RhBi (space group Pnma, orthorhombic); r²SCAN; calculated density 12.33 g/cm3; energy relative to the most stable decomposition products -26 meV atom⁻¹; atomisation energy per atom 4.05 eV atom⁻¹; N(EF) 0.55 per eV per atom [observed: RhBi (P63/mmc): density = 12.5 g/cm³ (powder, 293 K, annealed at 250 C, immersion in CCl4)]
RePTe (space group Pmn2₁, orthorhombic); r2SCAN+rVV10; calculated density 10.26 g/cm3; atomisation energy per atom 4.83 eV atom⁻¹
Sc₃ZrMo₄C₈ (space group P3̄m1, trigonal); PBEsol; calculated density 6.71 g/cm3; N(EF) 0.52 per eV per atom
Zr4N3S (space group P63/mmc); r²SCAN; calculated density 6.79 g/cm3; atomisation energy per atom 6.88 eV atom⁻¹; N(EF) 0.31 per eV per atom